GGA-PBEsol gives the (100) face of tetragonal uranium nitride chloride in P4/nmm, No. 129 (15.3 Å film) a magnetic moment of 0.67 μB/atom.
BEEF-vdW predicts that an In-on-Pb substitution (In_Pb) (next to 6 Se) in monoclinic ordered PbSe₀.₄Te₀.₆ in C2/m, No. 12 (1 in 15) has a calculated widest gap near the Fermi level of 0.280 eV and a calculated gap between filled and empty levels of 0.000 eV.
HSE06 gives a neutral vacancy on the Nb sublattice (V_Nb) in tetragonal LaGe₂NbO₈ in I4̄, No. 82 (60-atom cell) a calculated widest gap near the Fermi level of 2.435 eV, a calculated gap between filled and empty levels of 0.274 eV, a net spin moment of the cell of 3 μB and a largest spin moment on one atom of 0.561 μB.
MACE-MPA-0 (machine-learned potential) gives triclinic Sr₂IrBiO₆ in P1̄, No. 2 (remark: not the ground state; doubtful) a volume of 14.7 Å³/atom.
r²SCAN gives the (001) face of orthorhombic Au₄Si in C222₁, No. 20 (3.9 Å film) a work function of 4.82 eV.
HSE06 gives monoclinic Mg₂Al₃GaTe₈ in C2, No. 5 a formation energy of -0.69 eV/atom.
HSE06+D3 predicts that a two-dimensional structure of monoclinic ordered PtS₀.₇₅Se₁.₂₅ in Pm, No. 6 (1 layer) has a mean distance to the nearest neighbour of 2.421 Å, a height between the outermost atoms of 2.810 Å, a lattice constant a of 3.609 Å and a lattice constant b of 12.51 Å.
r2SCAN+SOC gives the (100) surface of Ta3Pd in Cmmm (3.4 Å film) a work function of 4.35 eV.